Calculated properties

Task: estimate the PBEsol+DMFT result for the (100) surface of YMnSiN in P4/nmm (5.4 Å thick film).
Answer: calculated band gap 0.00 eV

Task: estimate the MS1 result for a (010)-oriented slab of RuSnSe (thickness ≈ 9 Å, indices referred to the ordered cell).
Answer: calculated band gap 0.00 eV

Q: What does r2SCAN give for Zr4BTe4 in C2/m?
A: The calculated band gap is 0.00 eV.

Q: What does PBEsol+DMFT give for MnIn in P4/mmm?
A: The calculated band gap is 0.00 eV.

Q: What does MS-PBEl give for ordered Cs0.5Rb0.5LiCdTe2 in C222?
A: The calculated band gap is 1.82 eV.

Q: What does HSE03 give for the (010) surface of CuPS in Pnma (5.3 Å film)?
A: The calculated band gap is 1.94 eV.

Q: What does PBEsol give for the (010) surface of InBi in Pmmn (16.9 Å thick film)?
A: The calculated band gap is 0.00 eV.

Q: What does HISS give for the (010) surface of AgTl2CrCl6 in C2/m (6.9 Å thick film)?
A: The calculated band gap is 3.54 eV.

Q: What does r2SCAN give for the (100) surface of Pd3Bi in Pmma (7.0 Å thick film)?
A: The calculated band gap is 0.00 eV.

Q: What does BEEF-vdW give for the (11-20) surface of Rh3Cu in R-3m (13.3 Å thick film)?
A: The calculated band gap is 0.00 eV.

Task: estimate the HSE12s result for the (10-10) surface of YRh4Ga2Al in R-3m (5.0 Å thick film).
Answer: calculated band gap 0.00 eV

Task: estimate the PBEsol result for MgSnFeF6 in C2.
Answer: calculated band gap 0.31 eV

Task: estimate the r2SCAN result for ordered Hf2Mo0.5W0.5Si2 in P4/m.
Answer: calculated band gap 0.00 eV

Q: What does HSE06 give for the (010) surface of NiTi in Pnma (6.1 Å thick film)?
A: The calculated band gap is 0.00 eV.
In experiments on bulk NiTi (austenite, Pm-3m), the band gap is 0 eV (metallic, no gap).

Q: What does r2SCAN give for the (001) surface of NpSi in Cmcm (17.0 Å film)?
A: The calculated band gap is 0.00 eV.

Task: estimate the HISS result for the (010) surface of Ru4Ni in Immm (7.4 Å thick film).
Answer: calculated band gap 0.00 eV